| Formula | Case | Functional | Remark | Initial-state oxygen 1s core-electron binding energy minus its mean value in the film without defects [eV] | Initial-state O 1s core-level binding energy shift relative to the same atom in the defect-free structure [eV] |
|---|---|---|---|---|---|
| a-GaZnO (Ga:Zn = 1:2) | O atom (bonded to 4 Zn; 3.46 Å from the defect) at an O vacancy (charge +2; the missing O was bonded to 3 Zn; nearest metals Zn at 2.1 Å, Zn at 2.7 Å, Zn at 2.7 Å, Ga at 3.2 Å and Zn at 3.3 Å) | DFT (r2SCAN) | not checked against measurements; a learned potential made the glass; includes a lasting rearrangement of the glass; without the cell's charged background, about 0.2 eV higher per unit of positive charge; with the core hole its sign may differ | 0.29 | 0.65 |